At the r2SCAN+rVV10 with HSE06 band edges level, YbPd(110) (Pm-3m) on La₂O₂Se(01-11) (P-3m1) (remark: this method failed a lab check: a barrier's change between two metals on one substrate) shows an n-type SBH of 0.60 eV and a p-type SBH of 2.67 eV. At the r2SCAN+rVV10 with HSE06 band edges level, 1L-SnS₂ supported on AuIn₂(111) (remark: this method failed a lab check: a barrier's change between two contacts, against spectra) shows an n-type SBH of 0.206 eV and a p-type SBH of 2.258 eV. At the r2SCAN+rVV10 with HSE06 band edges level, LuS(100) (Fm-3m) on Bi₂Al₄O₉(010) (Pbam) (remark: this method failed a lab check: a barrier's change between two metals on one substrate) shows an n-type SBH of 1.12 eV and a p-type SBH of 2.74 eV. At the r2SCAN+rVV10 with HSE06 band edges level, P4/nmm PaAs2(001) on Fm-3m SnF3(100) (remark: this method failed a lab check: a barrier's change between two metals on one substrate) shows an n-type SBH of 0.89 eV and a p-type SBH of 3.08 eV. At the r2SCAN+rVV10 with HSE06 band edges level, NbB(010) (Cmcm) on BaF₂(110) (Fm-3m) (remark: this method failed a lab check: a barrier's change between two metals on one substrate) shows an n-type SBH of 1.85 eV and a p-type SBH of 6.98 eV. According to r2SCAN+rVV10 with HSE06 band edges, SiTe₂(0001) (P-3m1) on ScN(100) (Fm-3m) (remark: this method failed a lab check: a barrier's change between two metals on one substrate) has an n-type SBH of 0.72 eV and a p-type SBH of 0.20 eV. According to r2SCAN with HSE06 band edges, MoSi₂/Si(100), with segregated Cl (remark: this method failed its lab check) has an n-type SBH of 0.68 eV and a p-type SBH of 0.44 eV. According to r2SCAN with HSE06 band edges, YZn₁₂/GaN(10-10) (remark: this method failed its lab check) has an n-type SBH of 1.20 eV and a p-type SBH of 1.95 eV. At the r2SCAN+rVV10 with HSE06 band edges level, YSi₂(11-20) (P6/mmm) on MoTe₂(0001) (P6₃/mmc) (remark: this method failed a lab check: a barrier's change between two metals on one substrate) shows an n-type SBH of 0.21 eV and a p-type SBH of 1.00 eV. At the r2SCAN+rVV10 with HSE06 band edges level, Cu(110) (Fm-3m) on LaTaO₄(001) (P2₁/c) (remark: this method failed a lab check: a barrier's change between two metals on one substrate) shows an n-type SBH of 1.09 eV and a p-type SBH of 3.91 eV. At the r2SCAN+rVV10 with HSE06 band edges level, Pt(111) (Fm-3m) on SiO₂(101) (I-42d) (remark: this method failed a lab check: a barrier's change between two metals on one substrate) shows an n-type SBH of 3.99 eV and a p-type SBH of 3.84 eV. As measured, Pt on SiO2 (amorphous) has a Schottky barrier for electrons of 4.4 eV (film). According to r2SCAN with hybrid band edges, amorphous Ge₀.₄Ti₀.₆O₂ deposited on GaN (remark: a learned potential made the glass; this method failed a lab check: barrier for electrons) has an electron barrier height of 1.149 eV.